{"compound": "Sb substituting for Si at the (113) twin boundary in C54 TiSi2", "system": "substituting for Si 2.7 Å from the boundary plane, one solute atom per 0.72 nm², with a the shortest axis and c the longest", "method": "r2SCAN", "remark": "not checked against measurements", "solute segregation energy, referenced to a substitutional site in bulk TiSi2 (negative values favour segregation) [eV]": -0.04}